DFT results

We ran PBEsol on In2B2As3Sb (space group Fmm2) and found that its calculated E_gap is 0.00 eV. We ran r2SCAN on Sr2Ni2SnSi3 (space group Cm) (+1.5% uniaxial strain along [100]) and found that its calculated E_gap is 0.00 eV. When C3H6Cl6Si3 (space group P-1) is calculated with r2SCAN+D3(BJ), the calculated E_gap is 5.83 eV. We ran mTASK on LaYO2Te (space group I4mm) and found that its calculated E_gap is 2.89 eV. We ran HSE06 on CuLu3O6 (space group P-1) (-1.5% [010] uniaxial strain) and found that its calculated E_gap is 1.72 eV. We ran DD-RSH-CAM on C6N4 (space group P21/c) and found that its calculated E_gap is 4.49 eV. We ran HSE06 on AlLiCu4 (space group C2/m) (-1% [001] uniaxial strain) and found that its calculated E_gap is 0.00 eV. When Tl2PtF6 (space group P-3m1) (+1.5% [1-100] uniaxial strain) is calculated with HSE06, the calculated E_gap is 3.86 eV. When TcPt3O6 (space group Cmmm) (-1.5% biaxial strain in the (010) plane) is calculated with r2SCAN, the calculated E_gap is 0.00 eV. When Zr2W3TiC6 (space group P4mm) (-1% biaxial strain in the (100) plane) is calculated with vdW-DF, the calculated E_gap is 0.00 eV. We ran LDA on Si3As4 (space group P-43m) (-1.5% [111] uniaxial strain) and found that its calculated E_gap is 0.31 eV. When CoNiK2H6 (space group P-3m1) is calculated with r2SCAN, the calculated E_gap is 0.00 eV. When Zr2HfN (space group Cmc21) (-4.5% (010) biaxial strain, out-of-plane dimension fixed) is calculated with PBEsol, the calculated E_gap is 0.00 eV. We ran DD-r2SCANH on Sn2HgC3N6 (space group C2/m) and found that its calculated E_gap is 2.66 eV. When NbPb2O4 (space group I4/mmm) is calculated with HSE06, the calculated E_gap is 0.00 eV. When InCd3 (space group Pm-3m) (+2.4% biaxial strain parallel to (001)) is calculated with r2SCAN, the calculated E_gap is 0.00 eV.